{"formula": "SrCaAgBi", "sg": "F-43m", "xc": "PBEsol", "formation energy [eV per atom]": -0.6}
{"formula": "tetragonal GaPO₄", "sg": "I-4, No. 82", "case": "+1% uniaxial deformation along [110]", "xc": "PBEsol+D3", "energy relative to the unstrained cell [meV/atom]": 0.106, "uniaxial stress, positive in tension [GPa]": 0.263}
{"formula": "tetragonal Ta₇Pt", "sg": "I4/mmm, No. 139", "case": "-1.5% uniaxial deformation along [100]", "xc": "OFR2", "calculated band gap [eV]": 0.0}
{"formula": "tetragonal ordered MgS₀.₅Se₀.₅", "sg": "I-42d, No. 122", "case": "biaxially strained by -2% in the (001) plane", "xc": "PBEsol", "volume [Å³ per atom]": 24}